Calculated properties

According to transition-state theory on ωB97M-V//r²SCAN+rVV10, the etch step (*Si)2(*SiH)SiH + H2O(g) → (*Si)2(*SiH)Si(OH) + H2(g) (H2O replacing H) on H-terminated Si(100)-(2×1), one H per dimer atom (A = 1.18 nm² per surface cell) (remark: r2SCAN+rVV10 missed its lab check on barriers) has a log10 of the pseudo-first-order rate constant in s⁻¹ per free site, from the gas at 1 Torr and 25 °C of -22.3, a log10 of the pseudo-first-order rate constant in s⁻¹ per free site, from the gas at 1 Torr and 250 °C of -11.5, a log10 of the pseudo-first-order rate constant in s⁻¹ per free site, from the gas at 1 Torr and 600 °C of -5.6, a common logarithm of the elementary-step rate constant in s⁻¹ at 25 °C, referenced to the adsorbed state of -16.8 and a common logarithm of the elementary-step rate constant in s⁻¹ at 250 °C, referenced to the adsorbed state of -4.7. At the ωB97M-V//ωB97X-D3(BJ) level, the gas-phase dissociative ionization e⁻ + ZnCl(Me-amd) → Zn(Me-amd) + Cl⁺ + 2 e⁻ (Me-amd: N,N'-dimethylacetamidinato) (remark: not checked against measurements) shows a 0 K thermochemical threshold energy of 17.68 eV. At the LAK on r²SCAN geometries level, an In atom (bonded to 5 O; 2.98 Å from the defect) at interstitial H (charge -1; as a hydroxyl; nearest metals In at 2.4 Å, In at 2.7 Å, In at 2.7 Å, In at 2.8 Å and In at 3.0 Å) in amorphous indium gallium oxide with an atomic In:Ga ratio of 1:2 (remark: such values missed their lab check, which had only other elements; a learned potential made the glass; it may ionize in a larger cell; metals trap two of the electrons, and in HSE06 such forms are almost never as stable as charge +1; includes a lasting rearrangement of the glass) shows a nuclear quadrupole interaction constant C_Q(¹¹⁵In) of -154 MHz. According to r2SCAN, B on Si's site in MnP-type NiSi (Pnma) (remark: not checked against measurements) has a defect relaxation volume of -6.4 Å^3, a strain derivative of the formation energy under tensile biaxial strain in the (001) plane of 135 meV/% and a strain coefficient of the formation energy for uniaxial stress along [100], tension positive of 6 meV/%. At the scalar-relativistic r²SCAN level, the Pb–Bi pair (neutral atoms, isolated) (lowest-lying state found, taken as positive with the positive pole at Bi) shows a dipole moment at a separation of 0.45 Å of 0.31 D, a dipole moment at a separation of 0.5 Å of 0.49 D, a dipole moment at a separation of 0.6 Å of 0.47 D, a dipole moment at a separation of 0.7 Å of 0.41 D, a dipole moment at a separation of 0.8 Å of 0.32 D and a dipole moment at a separation of 0.9 Å of -0.37 D. At the r2SCAN level, (Zn, Zr)-codoped w-AlN with Zn on 16.7% and Zr on 16.7% of cation sites ((0001) film, -3% biaxial strain, one Al32Zn8Zr8N48 SQS) (remark: not checked against measurements) shows an ε⊥(0) relative to c at fixed strain of 9.95 and a clamped static relative permittivity along the c axis of 12.68. According to r²SCAN + spin-orbit coupling + Boltzmann transport with a constant mean free path, Zr5Sb3As (P63/mcm) (r2SCAN-optimized geometry) (remark: the same calculation in r2SCAN missed its lab check; a component's sign depends on the scattering that is assumed) has an ordinary RH (B ∥ a, B → 0, 295 K) of -5.27 ×10⁻¹⁰ m³/C, a low-field ordinary Hall coefficient RH at 295 K for B ∥ c of -1.15 ×10⁻¹⁰ m³/C and an ordinary RH at 295 K (low-field limit, directional average, negative if electron-like) of -3.90 ×10⁻¹⁰ m³/C. At the rev-vdW-DF2 on r²SCAN+rVV10 geometries level, one CH4 molecule in glassy phosphosilicate network of composition Si32P4O74 with 0.125 P atoms per Si (one amorphous cell, at its Si7P2O9 ring bottleneck, nearest atom 1.8 Å from the center in the gas-free matrix, minimum penetrant–matrix distance H–O 2.02 Å) (remark: not checked against measurements; the glass is a bond-switching model) shows a gas permeation barrier, taken as the maximum insertion energy along the easiest path through the glass with respect to the free gas of 1.69 eV and a bottleneck energy of the easiest diffusion path through the glass, relative to the most stable site of 1.96 eV.